DFT results

According to r2SCAN+U+rVV10, O1-nickel dioxide [P-3m1] has a shear modulus of 54 GPa and a Young's modulus of 134 GPa. According to DFT (r2SCAN), Sr3P14 [P2_1/c] has a shear modulus of 15 GPa and a Young's modulus of 37 GPa. According to r2SCAN+rVV10, AgMg2GaTe4 [I-42m] has a shear modulus of 14 GPa and a Young's modulus of 39 GPa. According to DFT (r2SCAN), Li6NBr3 [P2_1/c] has a shear modulus of 13 GPa and a Young's modulus of 33 GPa. At the DFT (r2SCAN) level, MgCoGa2 [P2_1/c] shows a shear modulus of 62 GPa and a Young's modulus of 153 GPa. At the r2SCAN+rVV10 level, RaBi2Mo4O16 [C2/c] shows a shear modulus of 28 GPa and a Young's modulus of 72 GPa. At the DFT (r2SCAN) level, B11 TiAu [P4/nmm] shows a shear modulus of 68.5 GPa and a Young's modulus of 179 GPa. At the DFT (r2SCAN) level, beta-manganese(II) sulfide shows a shear modulus of 18 GPa and a Young's modulus of 49 GPa. At the r2SCAN+U level, NaFeF3 (sodium iron trifluoride) [Cmcm] shows a shear modulus of 27 GPa and a Young's modulus of 72 GPa. At the DFT (r2SCAN) level, B19 AuCd [Pmma] shows a shear modulus of 18 GPa and a Young's modulus of 51 GPa. According to r2SCAN+U, MnSiF6 (manganese fluorosilicate) [R-3] has a shear modulus of 29 GPa and a Young's modulus of 63 GPa. At the DFT (r2SCAN) level, MnGaAl [Amm2] shows a shear modulus of 66 GPa and a Young's modulus of 160 GPa.